With RPBE, we obtain for interstitial C at the coincidence interface of tetragonal MoSi2(110) with TiN(001) (1 solute per 1.06 nm², 6:12 surface unit cell match, twist angle 1.7°, TiN strain 2.7% and -3.8%) (remark: the same calculation in r2SCAN missed its lab check; an idealized interface, with no sites tried inside the TiN) a change in Griffith work of interfacial separation per solute atom (Rice-Wang, negative if embrittling), solute on the MoSi2 fracture surface of -0.70 eV.
Calculations on the aqueous cleavage of the Si-C bond of Si(OH)3-CH=CH2 (a cluster model of a low-k film, as made or after a plasma) by acid hydrolysis with H3O⁺ (3 extra explicit H2O, [etchant] = 1 M, direct route, no adduct) with PBE0-D3(BJ)/SMD//B3LYP-D4 (remark: this method missed its lab check; probably too high, as the hydronium must stay beside the bond) yield a Gibbs free energy of association of the separated reactants into the reactant complex at 25 °C of 20.6 kJ/mol, a ΔG(TS1) vs. separated reactants (H transfer, 25 °C) of 127.1 kJ/mol, a Gibbs energy change on forming the intermediate (bond not yet broken) from the isolated reactants at 25 °C of 86.6 kJ/mol, a Gibbs energy of the second transition state relative to the separated reactants (Si-O forms and Si-C breaks, 25 °C) of 97.5 kJ/mol and a G(product complex) − G(separated reactants) at 25 °C of -53.8 kJ/mol.
Calculations on gaseous BH2(OH2) (name: aquadihydridoboron) with r2SCAN-D4//ωB97X-D3(BJ) (remark: not checked against measurements) yield a negative-ion vertical detachment energy (ion made up of loosely held fragments) of 2.40 eV.
With ωB97X-D3(BJ), we obtain for the transition state of the gas-phase protolysis Ir(EtCp)(cod) + N2H4 → Ir(NH2NH)(cod) + EtCpH (singlet path; EtCpH: 1-ethylcyclopentadiene, cod: 1,5-cyclooctadiene) a d(Ir–C) of the breaking bond of 2.26 Å, an Ir-C Mayer bond order (breaking bond) of 0.94, a d(H–N) of the breaking bond of 1.55 Å, a H-N Mayer bond order (breaking bond) of 0.21, an Ir-N distance (forming bond) of 2.05 Å and a Mayer bond order of the incipient Ir···N bond of 0.75.
With RPBE//rev-vdW-DF2, we obtain for the reaction SiIN(C(CH3)(NCH3))(CH3)* → Me-amd* + SiI* on Ni-terminated δ-Ni2Si(100) (axes b < a < c) (Me-amd: N,N'-dimethylacetamidinate) (remark: an adsorbate has partly split) an Ea from the adsorbed reactant of 0.54 eV.
With CCSD(T)//ωB97X-D3(BJ), we obtain for gaseous AlCl(NH3) (name: amminechloroaluminium) (remark: not checked against measurements; the ion is at best metastable; a dipole-bound anion wouldn't show in this basis) an adiabatic electron affinity for forming the anion as weakly bound fragments of -0.12 eV.
Calculations on (O2)_i in amorphous In–Ga–Zn–O (In:Ga:Zn = 1:2:1) (adjacent to a void, where the charge 0 state is a triplet O2 molecule with one O bound to Zn (2.32 Å) and one bound to no metal) with HISS (remark: a learned potential made the glass; not checked against measurements, and a related check on crystals missed; one site in one model) yield an effective correlation energy U_eff of 0.66 eV.
With HSE06-D3//r2SCAN+rVV10, we obtain for AlCl3 adsorption on hydroxylated hexagonal La2O3(0001), OH coverage 10.0 nm⁻² (associative (non-dissociative) adsorption at 0.83 nm⁻²) (remark: not checked against measurements; partly dissociated, with a bond stretched by over 18%; one of several forms of this termination; counts from the monomer, though the vapour can be largely dimers; the surface is metastable, as it has a lower form; a bond of the surface opens) an adsorption energy E_ads (negative = exothermic) of -4.31 eV.
Calculations on interstitial hydrogen close to the interface of a HfO2/SiO2 bilayer on (001)-oriented Si0.5Ge0.5 biaxially strained to the Si lattice constant (0.3 Å into the Si0.5Ge0.5 from interface 1, the upper (001) face of Si0.5Ge0.5 against SiO2, bonded to 1 Ge + 1 Si at charge +1, bonded to 1 Si at charge -1, Fermi level at the VBM of Si0.5Ge0.5, against H2 molecules) with r2SCAN (remark: one site in one model; not checked against measurements) yield a formation energy (q = +1) of 1.08 eV and a formation energy (q = -1) of 1.28 eV.
With r2SCAN-D4//ωB97X-D3(BJ), we obtain for the ionizing electron–FeH2(CO)2 collision producing FeH2(CO) + CO⁺ + 2e in the gas phase (remark: not checked against measurements; a ground state's spin is unsure) a thermodynamic threshold energy at 0 K of 15.88 eV.
Calculations on gaseous ScCp (name: (cyclopentadienyl)scandium) with ωB97M-V//ωB97X-D3(BJ) yield a weight of Sc-centered 4s orbitals in the vertical-ionization hole orbital of 86 %, a proportion of the orbital vacated on vertical ionisation lying outside the occupied shells of the free atoms of 10 % and a root-mean-square (RMS) radius of the orbital from which the electron is removed in vertical ionization of 2.1 Å.
Calculations on the gas-phase ligand exchange Al(CH3CH(CH3)O)(CH3)2 + AlCl3 → Al(CH3CH(CH3)O)(CH3)Cl + Al(CH3)Cl2 with collision theory for hard spheres 5 Å across (remark: not checked against measurements; no saddle was found, and the real rate may be far lower; the pair may be trapped as a complex) yield a log10 of the upper-bound bimolecular rate constant in cm³/(molecule·s) at 100 °C (high-pressure limit) of -9.6, a log10 of the upper-bound bimolecular rate constant in cm³/(molecule·s) at 200 °C (high-pressure limit) of -9.5, a log10 of the upper-bound bimolecular rate constant in cm³/(molecule·s) at 300 °C (high-pressure limit) of -9.5 and a log10 of the upper-bound bimolecular rate constant in cm³/(molecule·s) at 400 °C (high-pressure limit) of -9.4.
Experiment gives InBi (P4/nmm) a = 5.015, c = 4.771 Å (B10). With PBEsol, we obtain for InBi (P4/nmm) (remark: without dispersion, so weakly bound layers or chains may lie too far apart) a lattice constant a of 4.881 Å and a cell length c of 4.916 Å.
Calculations on 2-atom Rh nucleus on a Ta(110) substrate (lowest-energy flat-lying configuration) with r2SCAN+rVV10 yield a smallest Rh-Rh separation within the cluster of 2.99 Å, a shortest distance to a surface Ta atom of 2.45 Å, a sum of the Bader charges of the cluster atoms of -1.80 e, a net spin magnetisation of the cluster by Hirshfeld partitioning of 0.0 μ_B and a metal–support adhesion energy of the whole cluster, with the free cluster held in its adsorbed shape (positive if bound) of 11.91 eV.
With HSE06, we obtain for lanthanum and tantalum co-doped HfO2, monoclinic P21/c polymorph, 3.12% and 3.12% of cation sites respectively (fully relaxed, single Hf30LaTaO64 SQS) a mean static k value at fixed strain of 17.7, a smallest principal value of εr^S (static) of 14.8, an intermediate principal component of the static permittivity tensor (clamped) of 18.3 and a maximum principal static dielectric constant, strain-clamped of 20.2.
With r2SCAN with semicore states, we obtain for an O atom (bonded to 2 In and 2 Ga at 1.89 to 2.24 Å) in indium gallium oxide (amorphous, 1 In per 2 Ga) (melt-quench model no. 2, without defects) (remark: such values missed their lab check; a learned potential made the glass; the sign means little, as η is near 1) a ¹⁷O quadrupole coupling constant (C_Q) of 2.41 MHz.
With r2SCAN+rVV10//rev-vdW-DF2, we obtain for the RhSi(011) surface (No. 62) (outer planes as cut: Si2/Rh2/Rh2/Si2 at depths of 0.0/0.7/1.0/1.7 Å, axes: 5.6 × 3.1 × 6.4 Å) (remark: not checked against measurements) an E_surf of 1.87 J m⁻².
Calculations on phenol adsorbed on amorphous Si3N4 with surface densities of 4.3 NH2 and 4.3 NH per nm² (1.16 nm² supercell, gas pressure 10 Pa) with transition-state theory on optB88-vdW//r2SCAN+rVV10 (remark: not checked against measurements; one patch of a glass that a learned potential made; the slab has a lower form) yield a log₁₀ of the equilibrium fractional surface coverage of the undissociated molecule at 250 °C, reactions excluded of -3.1.
Calculations on the dissociation of MoO2Cl2* into MoOCl2* and O* on Si-terminated hexagonal MoSi2(10-11) with harmonic transition-state theory on optB88-vdW//rev-vdW-DF2 (remark: the same calculation in rev-vdW-DF2 missed its lab check on barriers; the barrier may be too low, as DFT didn't follow the whole path) yield a decadic logarithm of the forward rate coefficient in s⁻¹ at 200 °C of 2.5, a decadic logarithm of the forward rate coefficient in s⁻¹ at 300 °C of 4.3, a decadic logarithm of the forward rate coefficient in s⁻¹ at 400 °C of 5.6, a log10 of the reverse rate constant in s⁻¹ at 300 °C, per site at unit coverages of -0.1 and a log10 γ at 300 °C, γ = reaction probability per gas-surface collision of 0.0.
With LAK on r2SCAN geometries, we obtain for a Zn atom (bonded to 3 O; to 4 O without the defect; 2.70 Å from the defect) at an O vacancy holding one H (charge +1; as H on metal; the missing O was bonded to 2 Ga and 1 Zn; nearest metals Ga at 1.8 Å, Ga at 2.1 Å, Zn at 2.7 Å, In at 3.6 Å and In at 3.9 Å) in low-density non-crystalline InGaZnO4 (mass density 5.24 g/cm³) (remark: such values missed their lab check; a learned potential made the glass) a ⁶⁷Zn quadrupolar coupling constant C_Q of 54.4 MHz.
With r2SCAN + Boltzmann transport with electron-phonon scattering, we obtain for B11 ZrAg (remark: this method missed its lab check) an electron-phonon resistivity at 295 K along [100] of 15.1 μΩ·cm, a ρc(295 K), phonon-limited of 17.7 μΩ·cm, an electron-phonon resistivity ρe-ph at 295 K (inverse of the orientationally averaged conductivity) of 15.9 μΩ·cm and a phonon-limited electron mean free path at 295 K, calculated as ρλ divided by the phonon-limited resistivity of 8.47 nm.
With ωB97M-V//ωB97X-D3(BJ), we obtain for gaseous SiF3(NHtBu) (name: (tert-butylamino)trifluorosilane) (remark: the ion is at best metastable) a silicon 3p content of the orbital containing the added electron in the relaxed negative ion of 36 %, a silicon 3s content of the orbital containing the added electron in the relaxed negative ion of 28 %, a fluorine 2p content of the orbital containing the added electron in the relaxed negative ion of 18 %, a proportion of the added electron's orbital lying outside the occupied shells of the free atoms at the optimized anion geometry of 9 % and a r_rms of the extra electron's orbital in the relaxed anion of 1.8 Å.
Calculations on an isolated neutral Br–Pt atom pair (Pt → Br (at rest), vs. E_lab, classical scattering on the repulsive part of V(r), lowest state found) with scalar-relativistic r2SCAN (remark: not checked against measurements) yield a cross-section for nuclear stopping at an energy of 344 eV of 686 eV Å², a cross-section for nuclear stopping at an energy of 1032 eV of 1370 eV Å², a cross-section for nuclear stopping at an energy of 3441 eV of 2620 eV Å² and a cross-section for nuclear stopping at an energy of 10324 eV of 4330 eV Å².
Calculations on a Hf atom (bonded to 6 O at 1.95 to 2.23 Å and 1 H at 2.43 Å; bonded to the added H; 1.1 Å into the monoclinic HfO2 from the interface) at interstitial H (charge -1; 0.8 Å into the amorphous SiO2 from the interface) in a stack of interface model of monoclinic HfO2(001) on a-SiO2 with r2SCAN ΔSCF on HSE06 geometries (remark: atoms' shifts narrowly missed their lab check; one small model of the interface; the frozen core made Hf's shifts 21% too large in test molecules) yield a Hf 4f binding energy shift with respect to the average peak position within the monoclinic HfO2 without the defect of -0.68 eV.